{"compound": "Si: silicon with 1 Al, 1 Si and 1 H added, in charge state +2, structure 264d0d", "method": "PBEsol", "energy difference ΔE with respect to the starting configuration [eV]": -0.93}
{"compound": "HfO2: polar orthorhombic HfO2 with 1 C, 1 Ti and 1 H added, and 1 Hf removed, in charge state +1, structure e1f27e", "method": "PBEsol", "energy difference ΔE with respect to the starting configuration [eV]": -0.27}